Calculated properties

[rSCAN] BaRu2AsP [I4mm]: density of states within about 0.2 eV of the Fermi level = 0.338 states/eV per atom
[r2SCAN+D3(BJ)] TiSe2 [R-3m], at 2 GPa: change in volume = -5.313 %
[DFT-PBEsol] IrPb [P63/mmc]: elastic Debye temperature = 214.4 K
[rev-vdW-DF2] TaWMoS6 [Cm, #8]: volume = 18.2 Å³/atom
[GFN1-xTB (tight binding)] HfTi3S8 [C2/m, #12]: shear modulus (Hill average) = 47.06 GPa, Young's modulus (Hill average) = 110.4 GPa, Poisson's ratio (Hill average) = 0.173, longitudinal speed of sound in a polycrystal = 5.240 km/s, transverse speed of sound in a polycrystal = 3.296 km/s, elastic Debye temperature = 408.6 K
[PET-OMat-S (machine-learned potential)] Pb3MgS4 [Pmm2, #25]: shear modulus (Hill average) = 20.94 GPa, Young's modulus (Hill average) = 53.39 GPa, Poisson's ratio (Hill average) = 0.275, longitudinal speed of sound in a polycrystal = 3.287 km/s, transverse speed of sound in a polycrystal = 1.832 km/s, elastic Debye temperature = 205.7 K
[DFT-HSE06] Y2MnPt3Si4 [P-4m2, #115]: density of states within about 0.2 eV of the Fermi level = 0.313 states/eV per atom, shear modulus (Hill average) = 69.93 GPa, Young's modulus (Hill average) = 183.9 GPa, elastic constant C11 = 262.9 GPa, elastic constant C12 = 103.1 GPa, elastic constant C13 = 130.1 GPa
[DFT-r2SCAN] LaTiNO2 [I2_12_12_1, #24], biaxially strained by +3% in the (001) plane, cell otherwise fixed: mean distance to the nearest neighbour = 2.128 Å, shortest distance from N to its first shell of neighbours = 1.973 Å, longest distance from N to its first shell of neighbours = 1.973 Å
[MS-B86bl] ZrAu4 [I4/m, #87], +1% biaxial strain parallel to (001): density of states within about 0.2 eV of the Fermi level = 0.342 states/eV per atom
[DFT-r2SCAN] V2Si2O7 [Fd-3m, #227]: density = 4.724 g/cm³, mean distance to the nearest neighbour = 1.819 Å, lattice constant a = 9.123 Å, mean distance from the V site to its 2 nearest neighbours = 1.975 Å
[BEEF-vdW] Mg2Sc6O [Fm-3m, #225]: Poisson's ratio (Hill average) = 0.229, longitudinal speed of sound in a polycrystal = 6.317 km/s, transverse speed of sound in a polycrystal = 3.747 km/s, elastic Debye temperature = 448.1 K
[DFT-PBEsol] Cr2NbTe6 [P-31m] (remark: not the ground state): volume = 25.0 Å³/atom
[SevenNet-l3i5 (machine-learned potential)] Ti5VFe6 [Immm, #71] (remark: without LO-TO splitting): highest zone-center phonon frequency = 286 cm-1
[DFT-r2SCAN] Ga2SeS, isolated sheet: calculated smallest direct gap = 2.784 eV
[DFT-PBEsol] BaSrSTe [R3m]: bulk modulus = 40 GPa
[PBEsol+D3(BJ)] BaCaSb [P4/nmm]: density of states within about 0.2 eV of the Fermi level = 1.505 states/eV per atom
[GFN1-xTB (tight binding)] hexagonal diamond Sn [P6_3/mmc, #194]: bulk modulus = 58 GPa; vs measured: Sn (I41/amd): bulk modulus = 55 GPa (298 K)
[DFT-r2SCAN] Cu3Pb [Pmmn, #59]: volume = 15.6 Å³/atom
[DFT (LDA)] YLuSi2 [Amm2, #38]: density of states within about 0.2 eV of the Fermi level = 0.515 states/eV per atom, mean Fermi velocity = 4.515 10⁵ m/s
[optB88-vdW] BaLaFeO4 [I4mm]: calculated band gap = 0.00 eV
[vdW-DF3-opt1] ZnGa2O4 spinel, +1.6% [001] uniaxial strain: energy relative to the unstrained cell = 0.995 meV/atom, uniaxial stress, positive in tension = 2.240 GPa
[DFT-r2SCAN] MnP-type IrSi [Pnma]: density of states within about 0.2 eV of the Fermi level = 0.410 states/eV per atom
[DFT-r2SCAN] Sc2Ti2BiSb [I4mm, #107]: density = 6.622 g/cm³, mean distance to the nearest neighbour = 2.915 Å, lattice constant a = 4.079 Å, lattice constant c = 15.57 Å, mean distance from the Sc site to its 5 nearest neighbours = 2.957 Å
[DFT-r2SCAN] In3GaP4 [Amm2], +0.75% biaxial strain in the (001) plane: lattice constant a = 4.125 Å, lattice constant b = 8.255 Å, lattice constant c = 11.51 Å, density = 4.561 g/cm³, mean distance to the nearest neighbour = 2.467 Å, shortest distance from P to its first shell of neighbours = 2.403 Å